Computed values

Calculations on the 60 In atoms in amorphous phase of In-Ga-Zn-O with 10:1:1 cation stoichiometry (pristine structure from quench run 3) with r2SCAN with semicore states (remark: such values missed their lab check, which had only other elements; a learned potential made the glass) yield a site-averaged absolute value of C_Q for ¹¹⁵In (all In sites) of 214 MHz, a mean absolute ¹¹⁵In quadrupolar coupling constant C_Q over the 4 sites coordinated by 4 O atoms of 238 MHz, a mean absolute ¹¹⁵In quadrupolar coupling constant C_Q over the 22 sites coordinated by 5 O atoms of 232 MHz, a mean absolute ¹¹⁵In quadrupolar coupling constant C_Q over the 31 sites coordinated by 6 O atoms of 198 MHz and a mean absolute ¹¹⁵In quadrupolar coupling constant C_Q over the 3 sites coordinated by 7 O atoms of 205 MHz.
With HSE06 on r2SCAN geometries, we obtain for the 36 In atoms in amorphous indium gallium oxide with an atomic In:Ga ratio of 1:1 (pristine structure from quench run 1) (remark: such values missed their lab check, which had only other elements; a learned potential made the glass) a site-averaged absolute value of C_Q for ¹¹⁵In (all In sites) of 225 MHz, a mean absolute ¹¹⁵In quadrupolar coupling constant C_Q over the 13 sites coordinated by 5 O atoms of 246 MHz and a mean absolute ¹¹⁵In quadrupolar coupling constant C_Q over the 20 sites coordinated by 6 O atoms of 210 MHz.
With r2SCAN with semicore states, we obtain for the 24 In atoms in low-density non-crystalline InGaZnO₄ (mass density 5.24 g/cm³) (pristine structure from quench run 8) (remark: such values missed their lab check, which had only other elements; a learned potential made the glass) a site-averaged absolute value of C_Q for ¹¹⁵In (all In sites) of 236 MHz, a mean absolute ¹¹⁵In quadrupolar coupling constant C_Q over the 15 sites coordinated by 5 O atoms of 239 MHz and a mean absolute ¹¹⁵In quadrupolar coupling constant C_Q over the 7 sites coordinated by 6 O atoms of 223 MHz.
Calculations on the 24 In atoms in amorphous phase of In-Ga-Zn-O with 2:3:1 cation stoichiometry (pristine structure from quench run 2) with r2SCAN with semicore states (remark: such values missed their lab check, which had only other elements; a learned potential made the glass) yield a site-averaged absolute value of C_Q for ¹¹⁵In (all In sites) of 208 MHz, a mean absolute ¹¹⁵In quadrupolar coupling constant C_Q over the 9 sites coordinated by 5 O atoms of 209 MHz and a mean absolute ¹¹⁵In quadrupolar coupling constant C_Q over the 14 sites coordinated by 6 O atoms of 206 MHz.
Calculations on the 24 In atoms in amorphous indium zinc oxide with an atomic In:Zn ratio of 1:2 (pristine structure from quench run 1) with HSE06 on r2SCAN geometries (remark: such values missed their lab check, which had only other elements; a learned potential made the glass) yield a site-averaged absolute value of C_Q for ¹¹⁵In (all In sites) of 216 MHz, a mean absolute ¹¹⁵In quadrupolar coupling constant C_Q over the 13 sites coordinated by 5 O atoms of 222 MHz and a mean absolute ¹¹⁵In quadrupolar coupling constant C_Q over the 11 sites coordinated by 6 O atoms of 209 MHz.
Calculations on the 12 In atoms in amorphous In-Ga-Zn oxide (In:Ga:Zn = 1:1:4) (defect-free, quenched sample 2) with r2SCAN (remark: such values missed their lab check, which had only other elements; a learned potential made the glass) yield a site-averaged absolute value of C_Q for ¹¹⁵In (all In sites) of 188 MHz, a mean absolute ¹¹⁵In quadrupolar coupling constant C_Q over the 5 sites coordinated by 5 O atoms of 210 MHz and a mean absolute ¹¹⁵In quadrupolar coupling constant C_Q over the 7 sites coordinated by 6 O atoms of 173 MHz.
Calculations on amorphous In-Ga-Zn oxide (In:Ga:Zn = 5:1:6) (defect-free) with HSE06 on r2SCAN geometries (remark: such values missed their lab check, which had only other elements; a learned potential made the glass) yield a ¹¹⁵In ⟨abs(C_Q)⟩ (mean over 4 quenched cells) of 209 MHz, a smallest site-averaged ¹¹⁵In C_Q magnitude among 4 quenched models of 193 MHz, a ¹¹⁵In NMR quadrupolar coupling C_Q (mean absolute value, maximum over 4 melt-quench models) of 232 MHz and a scatter (1σ) of the mean size of the quadrupole coupling C_Q of ¹¹⁵In (over 4 quenched samples) of 18 MHz.
Calculations on the 12 In atoms in amorphous indium gallium oxide with an atomic In:Ga ratio of 1:5 (pristine structure from quench run 2) with r2SCAN (remark: such values missed their lab check, which had only other elements; a learned potential made the glass) yield a site-averaged absolute value of C_Q for ¹¹⁵In (all In sites) of 233 MHz, a mean absolute ¹¹⁵In quadrupolar coupling constant C_Q over the 3 sites coordinated by 5 O atoms of 223 MHz and a mean absolute ¹¹⁵In quadrupolar coupling constant C_Q over the 9 sites coordinated by 6 O atoms of 236 MHz.
Calculations on the 12 In atoms in amorphous phase of In-Ga-Zn-O with 1:3:2 cation stoichiometry (pristine structure from quench run 1) with r2SCAN with semicore states (remark: such values missed their lab check, which had only other elements; a learned potential made the glass) yield a site-averaged absolute value of C_Q for ¹¹⁵In (all In sites) of 275 MHz, a mean absolute ¹¹⁵In quadrupolar coupling constant C_Q over the 8 sites coordinated by 5 O atoms of 285 MHz and a mean absolute ¹¹⁵In quadrupolar coupling constant C_Q over the 3 sites coordinated by 6 O atoms of 235 MHz.
Calculations on amorphous indium zinc oxide with an atomic In:Zn ratio of 1:3 (without defects) with HSE06 on r2SCAN geometries (remark: such values missed their lab check, which had only other elements; a learned potential made the glass) yield a ¹¹⁵In ⟨abs(C_Q)⟩ (mean over 4 quenched cells) of 199 MHz, a smallest site-averaged ¹¹⁵In C_Q magnitude among 4 quenched models of 189 MHz, a ¹¹⁵In NMR quadrupolar coupling C_Q (mean absolute value, maximum over 4 melt-quench models) of 210 MHz and a scatter (1σ) of the mean size of the quadrupole coupling C_Q of ¹¹⁵In (over 4 quenched samples) of 9 MHz.
Calculations on the 40 In atoms in amorphous phase of In-Ga-Zn-O with 5:1:3 cation stoichiometry (pristine structure from quench run 2) with HSE06 on r2SCAN geometries (remark: such values missed their lab check, which had only other elements; a learned potential made the glass) yield a site-averaged absolute value of C_Q for ¹¹⁵In (all In sites) of 207 MHz, a mean absolute ¹¹⁵In quadrupolar coupling constant C_Q over the 16 sites coordinated by 5 O atoms of 229 MHz and a mean absolute ¹¹⁵In quadrupolar coupling constant C_Q over the 23 sites coordinated by 6 O atoms of 189 MHz.
Calculations on the 48 In atoms in amorphous indium zinc oxide with an atomic In:Zn ratio of 2:1 (pristine structure from quench run 2) with LAK on r2SCAN geometries (remark: such values missed their lab check, which had only other elements; a learned potential made the glass) yield a site-averaged absolute value of C_Q for ¹¹⁵In (all In sites) of 187 MHz, a mean absolute ¹¹⁵In quadrupolar coupling constant C_Q over the 20 sites coordinated by 5 O atoms of 184 MHz and a mean absolute ¹¹⁵In quadrupolar coupling constant C_Q over the 27 sites coordinated by 6 O atoms of 189 MHz.
Calculations on the 28 In atoms in amorphous phase of In-Ga-Zn-O with 2:1:2 cation stoichiometry (pristine structure from quench run 1) with HSE06 on r2SCAN geometries (remark: such values missed their lab check, which had only other elements; a learned potential made the glass) yield a site-averaged absolute value of C_Q for ¹¹⁵In (all In sites) of 220 MHz, a mean absolute ¹¹⁵In quadrupolar coupling constant C_Q over the 16 sites coordinated by 5 O atoms of 223 MHz and a mean absolute ¹¹⁵In quadrupolar coupling constant C_Q over the 9 sites coordinated by 6 O atoms of 214 MHz.
Calculations on the 12 In atoms in amorphous In-Ga-Zn oxide (In:Ga:Zn = 1:4:1) (defect-free, quenched sample 1) with r2SCAN with semicore states (remark: such values missed their lab check, which had only other elements; a learned potential made the glass) yield a site-averaged absolute value of C_Q for ¹¹⁵In (all In sites) of 234 MHz, a mean absolute ¹¹⁵In quadrupolar coupling constant C_Q over the 7 sites coordinated by 5 O atoms of 240 MHz and a mean absolute ¹¹⁵In quadrupolar coupling constant C_Q over the 5 sites coordinated by 6 O atoms of 225 MHz.
Calculations on the 7 In atoms in amorphous In-Ga-Zn oxide (In:Ga:Zn = 1:3:6) (defect-free, quenched sample 3) with HSE06 on r2SCAN geometries (remark: such values missed their lab check, which had only other elements; a learned potential made the glass) yield a site-averaged absolute value of C_Q for ¹¹⁵In (all In sites) of 252 MHz and a mean absolute ¹¹⁵In quadrupolar coupling constant C_Q over the 5 sites coordinated by 5 O atoms of 252 MHz.
Calculations on the 32 In atoms in amorphous phase of In-Ga-Zn-O with 4:2:3 cation stoichiometry (pristine structure from quench run 6) with LAK on r2SCAN geometries (remark: such values missed their lab check, which had only other elements; a learned potential made the glass) yield a site-averaged absolute value of C_Q for ¹¹⁵In (all In sites) of 180 MHz, a mean absolute ¹¹⁵In quadrupolar coupling constant C_Q over the 3 sites coordinated by 4 O atoms of 147 MHz, a mean absolute ¹¹⁵In quadrupolar coupling constant C_Q over the 19 sites coordinated by 5 O atoms of 194 MHz and a mean absolute ¹¹⁵In quadrupolar coupling constant C_Q over the 10 sites coordinated by 6 O atoms of 163 MHz.